DFT results

r²SCAN gives SrMgPd4Sb2 (space group R-3m) a unscreened plasma energy of free electrons of 4.51 eV, a least unscreened plasma energy over polarisations of 1.73 eV, a lowest plasmon of 12.04 eV, a sunlight absorbed by an opaque piece of 43 %, a daylight through a 10 nm film of 32 % and a width of hyperbolic range of 0.43 eV. r²SCAN predicts that Cu3RhHf4 (space group Pmmm, #47) has a plasma frequency of 3.49 eV, a rms Fermi velocity of 3.02 ×10⁵ m/s, a resistivity times mean free path of 13.4 ×10⁻¹⁶ Ω m², a lowest plasma frequency of 2.27 eV, a highest plasma frequency of 4.30 eV and a resistivity times mean free path along best axis of 8.88 ×10⁻¹⁶ Ω m². r2SCAN+U shifted to the HSE06 gap predicts that Cr4CoMgO8 (space group I-4m2, #119) has a refractive index at 589 nm (across c) of 2.09 and a refractive index at 589 nm (along c) of 2.10. r2SCAN+rVV10 shifted to the HSE06 gap predicts that YCaKBr6 (space group P-31c, #163) has a refractive index at long wavelengths of 1.74, an electronic permittivity of 3.02, a refractive index at 589 nm of 1.77, a birefringence at long wavelengths of 0.011, a birefringence at 589 nm of 0.012 and a Abbe number of 32. r2SCAN+rVV10 gives MnKSb (space group P4/nmm, #129) a net moment of 0.0 μB per atom. r2SCAN+rVV10 predicts that Cd4CsP3 (space group P4/mmm, #123) has a nearest neighbours (Cd–P) of 2.61 Å and a nearest neighbours (Cs–P) of 3.80 Å. r²SCAN predicts that V4Bi3GdO16 (space group C222, #21) has an other spins edge below the valence band top of 0.01 eV and an other spins edge above the conduction band bottom of 0.00 eV. r2SCAN+rVV10 gives UAgTlSe4 (space group P-1, #2) a mean Bader basin volume (Tl) of 29.7 Å³, a mean Bader basin volume (Ag) of 19.6 Å³, a mean Bader basin volume (U) of 19.8 Å³ and a mean Bader basin volume (Se) of 27.6 Å³.